First-principles data

Mg-Ag-In compound Mg₃Ag₆In (space group P2₁/m, monoclinic), (010) slab by RPBE -> RPBE-calculated oxygen adsorption energy ΔE_O* -0.30 eV